Calculated properties

Rb4Ta2S11 (space group Pca21, #29)
functional: r2SCAN + SOC
r2SCAN band gap with spin-orbit coupling: 1.94 eV

LaZnInSe3 (space group P21/m, #11)
functional: r2SCAN + SOC
r2SCAN band gap with spin-orbit coupling: 1.72 eV

RbCaF3 (space group Pm-3m, #221)
functional: r2SCAN + SOC
r2SCAN band gap with spin-orbit coupling: 7.43 eV
expt.: band gap = 10.9 eV

LuOAt (space group P4/nmm, #129)
functional: r2SCAN + SOC
r2SCAN band gap with spin-orbit coupling: 2.31 eV

Rb2LiInF6 (space group Fm-3m, #225)
functional: r2SCAN + SOC
r2SCAN band gap with spin-orbit coupling: 6.49 eV

C5H11Cl2O3V (space group P-1, #2)
functional: r2SCAN + SOC
r2SCAN band gap with spin-orbit coupling: 2.31 eV

AgTeOF3 (space group P42/n)
functional: r2SCAN + SOC
r2SCAN band gap with spin-orbit coupling: 3.25 eV

BaSr3Ca2Mo2O12 (space group R3m, #160)
functional: r2SCAN + SOC
r2SCAN band gap with spin-orbit coupling: 2.46 eV

CsMgP (space group P4/nmm, #129)
functional: r2SCAN + SOC
r2SCAN band gap with spin-orbit coupling: 1.56 eV

Li2LaAlO4 (space group I-42m, #121)
functional: r2SCAN + SOC
r2SCAN band gap with spin-orbit coupling: 5.31 eV

C7H3KN2O6 (space group C2/c, #15)
functional: r2SCAN + SOC
r2SCAN band gap with spin-orbit coupling: 1.99 eV

Rb3IO5 (space group Cmcm)
functional: r2SCAN + SOC
r2SCAN band gap with spin-orbit coupling: 2.71 eV